Simulation summary

With DFT (r2SCAN), we obtain for an O atom (bonded to 2 Ga and 2 Zn; 2.44 Å from the defect) at an O vacancy holding two H (charge 0; as two H on metals; the missing O was bonded to 3 Ga; nearest metals Ga at 1.8 Å, Ga at 2.1 Å, Ga at 2.2 Å, Ga at 3.1 Å and Zn at 3.4 Å) in a-Ga-Zn-O (cation ratio Ga:Zn = 5:1) (remark: not checked against measurements; a learned potential made the glass; with the core hole its sign may differ) an O 1s BE shift (initial state only) vs. mean O BE of the defect-free film of 0.08 eV and an initial-state O 1s core-level binding energy shift relative to the same atom in the defect-free structure of -0.12 eV.
With DFT (r2SCAN), we obtain for an O atom (bonded to 2 In and 2 Zn; 3.47 Å from the defect) at an O vacancy (charge +2; the missing O was bonded to 2 In and 2 Zn; nearest metals Zn at 2.2 Å, In at 2.5 Å, Zn at 2.6 Å, In at 2.6 Å and Zn at 3.3 Å) in a-In-Zn-O (cation ratio In:Zn = 1:2) (remark: not checked against measurements; a learned potential made the glass; without the cell's charged background, about 0.2 eV higher per unit of positive charge; with the core hole its sign may differ) an O 1s BE shift (initial state only) vs. mean O BE of the defect-free film of 0.28 eV and an initial-state O 1s core-level binding energy shift relative to the same atom in the defect-free structure of 0.22 eV.
Calculations on an O atom (bonded to 4 Zn; 2.01 Å from the defect) at interstitial H (charge +1; as a hydroxyl; nearest metals In at 2.5 Å, Zn at 2.5 Å, Zn at 2.6 Å, Zn at 2.8 Å and Zn at 2.8 Å) in amorphous In-Zn oxide (In:Zn = 1:5) with DFT (r2SCAN) (remark: not checked against measurements; a learned potential made the glass; includes a lasting rearrangement of the glass; without the cell's charged background, about 0.2 eV higher per unit of positive charge; with the core hole its sign may differ) yield an O 1s BE shift (initial state only) vs. mean O BE of the defect-free film of -0.17 eV and an initial-state O 1s core-level binding energy shift relative to the same atom in the defect-free structure of 0.25 eV.
Calculations on an O atom (bonded to 2 Ga and 1 Zn; 3.16 Å from the defect) at an O vacancy (charge 0; the missing O was bonded to 2 Ga and 1 Zn; nearest metals Zn at 1.5 Å, Ga at 1.8 Å, Ga at 2.1 Å, Zn at 3.1 Å and Zn at 3.3 Å) in amorphous 1:1:2 indium-gallium-zinc oxide with DFT (r2SCAN) (remark: not checked against measurements; a learned potential made the glass; includes a lasting rearrangement of the glass; with the core hole its sign may differ) yield an O 1s BE shift (initial state only) vs. mean O BE of the defect-free film of 0.04 eV and an initial-state O 1s core-level binding energy shift relative to the same atom in the defect-free structure of -0.18 eV.
With DFT (r2SCAN), we obtain for an O atom (bonded to 1 Ga and 2 Zn; to 1 Ga and 3 Zn without the defect; 2.49 Å from the defect) at an O vacancy (charge +2; the missing O was bonded to 1 In, 1 Ga and 2 Zn; nearest metals Ga at 2.2 Å, Zn at 2.2 Å, Zn at 2.3 Å, In at 2.5 Å and Zn at 2.9 Å) in amorphous 1:3:6 indium-gallium-zinc oxide (remark: not checked against measurements; a learned potential made the glass; without the cell's charged background, about 0.2 eV higher per unit of positive charge; with the core hole its sign may differ) an O 1s BE shift (initial state only) vs. mean O BE of the defect-free film of 0.08 eV and an initial-state O 1s core-level binding energy shift relative to the same atom in the defect-free structure of 0.30 eV.
Calculations on an O atom (bonded to 3 Ga; 3.85 Å from the defect) at an O vacancy holding two H (charge +2; as one H on metal and a hydroxyl; the missing O was bonded to 3 Ga; nearest metals Ga at 1.9 Å, Ga at 2.3 Å, Ga at 2.5 Å, Ga at 2.7 Å and Ga at 2.9 Å) in Ga2O3 (amorphous) with DFT (r2SCAN) (remark: not checked against measurements; a learned potential made the glass; without the cell's charged background, about 0.2 eV higher per unit of positive charge; with the core hole its sign may differ) yield an O 1s BE shift (initial state only) vs. mean O BE of the defect-free film of -0.05 eV and an initial-state O 1s core-level binding energy shift relative to the same atom in the defect-free structure of 0.25 eV.
With DFT (r2SCAN), we obtain for an O atom (bonded to 3 In and 1 Ga; 2.94 Å from the defect) at an O vacancy holding two H (charge +2; as one H on metal and a hydroxyl; the missing O was bonded to 3 In and 1 Ga; nearest metals Ga at 1.8 Å, In at 2.2 Å, In at 2.5 Å, In at 2.8 Å and In at 3.6 Å) in amorphous 10:1:1 indium-gallium-zinc oxide (remark: not checked against measurements; a learned potential made the glass; includes a lasting rearrangement of the glass; without the cell's charged background, about 0.2 eV higher per unit of positive charge; with the core hole its sign may differ) an O 1s BE shift (initial state only) vs. mean O BE of the defect-free film of 0.07 eV and an initial-state O 1s core-level binding energy shift relative to the same atom in the defect-free structure of -0.02 eV.
With DFT (r2SCAN), we obtain for an O atom (bonded to 1 In, 1 Ga and 2 Zn; 3.98 Å from the defect) at an O vacancy with one H 2.3 Å away (charge -1; as H on metal; the missing O was bonded to 3 In and 1 Ga; the metals nearest to the vacant site are In at 1.9 Å, In at 1.9 Å, Ga at 2.1 Å, In at 2.6 Å and Ga at 3.6 Å) in amorphous InGaZnO4 (remark: not checked against measurements; a learned potential made the glass; it may ionize in a larger cell; metals trap two of the electrons, and in HSE06 such forms are almost never as stable as charge +1; without the cell's charged background, about 0.2 eV higher per unit of positive charge; with the core hole its sign may differ) an O 1s BE shift (initial state only) vs. mean O BE of the defect-free film of 0.04 eV and an initial-state O 1s core-level binding energy shift relative to the same atom in the defect-free structure of 0.04 eV.
Calculations on an O atom (neighbours Ga at 1.80 Å (which has 4 O), Zn at 1.91 Å (4 O), Ga at 1.97 Å (4 O); 2.47 Å from the defect) at interstitial H (charge -1; as H on metal; nearest metals Ga at 1.6 Å, Zn at 2.1 Å, In at 2.8 Å, Zn at 3.0 Å and Zn at 3.2 Å) in amorphous 1:2:1 indium-gallium-zinc oxide with DFT (r2SCAN) (remark: not checked against measurements; a learned potential made the glass; usually not the lowest form at this charge; without the cell's charged background, about 0.2 eV higher per unit of positive charge; with the core hole its sign may differ) yield an O 1s BE shift (initial state only) vs. mean O BE of the defect-free film of -0.24 eV and an initial-state O 1s core-level binding energy shift relative to the same atom in the defect-free structure of -0.65 eV.
With DFT (r2SCAN), we obtain for an O atom (bonded to 3 In and 1 Ga; 3.18 Å from the defect) at an O vacancy (charge +2; the missing O was bonded to 2 In and 1 Ga; nearest metals In at 2.3 Å, Ga at 2.3 Å, In at 2.4 Å, Ga at 3.2 Å and In at 3.4 Å) in amorphous In-Ga oxide (In:Ga = 3:1) (remark: not checked against measurements; a learned potential made the glass; includes a lasting rearrangement of the glass; without the cell's charged background, about 0.2 eV higher per unit of positive charge; with the core hole its sign may differ) an O 1s BE shift (initial state only) vs. mean O BE of the defect-free film of 0.87 eV and an initial-state O 1s core-level binding energy shift relative to the same atom in the defect-free structure of 0.36 eV.
Calculations on an O atom (bonded to 2 In and 2 Zn; 2.86 Å from the defect) at an O vacancy holding one H (charge -1; as H on metal; the missing O was bonded to 2 In and 1 Zn; nearest metals In at 1.4 Å, In at 2.0 Å, Zn at 3.1 Å, Zn at 3.2 Å and In at 3.7 Å) in a-In-Zn-O (cation ratio In:Zn = 2:1) with DFT (r2SCAN) (remark: not checked against measurements; a learned potential made the glass; metals trap two of the electrons, and in HSE06 such forms are almost never as stable as charge +1; includes a lasting rearrangement of the glass; without the cell's charged background, about 0.2 eV higher per unit of positive charge; with the core hole its sign may differ) yield an O 1s BE shift (initial state only) vs. mean O BE of the defect-free film of -0.25 eV and an initial-state O 1s core-level binding energy shift relative to the same atom in the defect-free structure of -0.09 eV.
Calculations on an O atom (bonded to 2 In and 1 Ga; 2.92 Å from the defect) at an O vacancy (charge +2; the missing O was bonded to 1 In and 2 Ga; nearest metals Ga at 2.1 Å, Ga at 2.4 Å, Ga at 2.8 Å, In at 3.2 Å and Ga at 3.4 Å) in a-In-Ga-O (cation ratio In:Ga = 1:2) with DFT (r2SCAN) (remark: not checked against measurements; a learned potential made the glass; includes a lasting rearrangement of the glass; without the cell's charged background, about 0.2 eV higher per unit of positive charge; with the core hole its sign may differ) yield an O 1s BE shift (initial state only) vs. mean O BE of the defect-free film of -0.05 eV and an initial-state O 1s core-level binding energy shift relative to the same atom in the defect-free structure of 0.20 eV.
With DFT (r2SCAN), we obtain for an O atom (bonded to 3 In and 1 Ga; to 3 In without the defect; 2.19 Å from the defect) at an O vacancy holding two H (charge 0; as two H on metals; the missing O was bonded to 2 In and 1 Ga; nearest metals Ga at 1.7 Å, In at 2.2 Å, In at 2.2 Å, In at 3.6 Å and Ga at 3.7 Å) in amorphous In-Ga oxide (In:Ga = 1:1) (remark: not checked against measurements; a learned potential made the glass; with the core hole its sign may differ) an O 1s BE shift (initial state only) vs. mean O BE of the defect-free film of -0.13 eV and an initial-state O 1s core-level binding energy shift relative to the same atom in the defect-free structure of 0.15 eV.
Calculations on an O atom (bonded to 1 In and 2 Ga; to 1 In and 3 Ga without the defect; 3.19 Å from the defect) at an O vacancy (charge 0; the missing O was bonded to 1 In, 1 Ga and 1 Zn; nearest metals Ga at 1.5 Å, In at 1.6 Å, Zn at 2.2 Å, Ga at 3.3 Å and Ga at 3.6 Å) in amorphous In-Ga-Zn oxide (In:Ga:Zn = 1:4:1) with DFT (r2SCAN) (remark: not checked against measurements; a learned potential made the glass; with the core hole its sign may differ) yield an O 1s BE shift (initial state only) vs. mean O BE of the defect-free film of 0.19 eV and an initial-state O 1s core-level binding energy shift relative to the same atom in the defect-free structure of -0.01 eV.
Calculations on an O atom (bonded to 2 In and 1 Ga; 2.48 Å from the defect) at an O vacancy (charge +2; the missing O was bonded to 4 In; nearest metals In at 2.3 Å, In at 2.3 Å, In at 2.5 Å, In at 2.7 Å and Ga at 3.8 Å) in a-In-Ga-O (cation ratio In:Ga = 2:1) with DFT (r2SCAN) (remark: not checked against measurements; a learned potential made the glass; without the cell's charged background, about 0.2 eV higher per unit of positive charge; with the core hole its sign may differ) yield an O 1s BE shift (initial state only) vs. mean O BE of the defect-free film of 0.33 eV and an initial-state O 1s core-level binding energy shift relative to the same atom in the defect-free structure of 0.49 eV.
Calculations on an O atom (bonded to 1 Ga and 3 Zn; 3.48 Å from the defect) at an O vacancy (charge 0; the missing O was bonded to 2 Ga and 1 Zn; nearest metals Ga at 1.2 Å, Ga at 1.6 Å, Zn at 2.1 Å, Zn at 2.8 Å and Ga at 3.2 Å) in a-Ga-Zn-O (cation ratio Ga:Zn = 1:1) with DFT (r2SCAN) (remark: not checked against measurements; a learned potential made the glass; with the core hole its sign may differ) yield an O 1s BE shift (initial state only) vs. mean O BE of the defect-free film of 0.06 eV and an initial-state O 1s core-level binding energy shift relative to the same atom in the defect-free structure of -0.03 eV.